DFT results

At the PBE level, a 2D sheet of MoSTe (under +1% of biaxial strain in its plane) (remark: doubtful) shows an ionization potential of 4.37 eV.